First-principles data

According to r2SCAN+rVV10, a surface Ir atom (bonded to 6 O; 1.2 Å below the surface's top heavy atom; one of 6 alike) of clean IrO2(110) surface (remark: the thin slab distorts) has an Ir-O bond length (min) of 1.95 Å and a longest Ir–O bond length of 2.00 Å.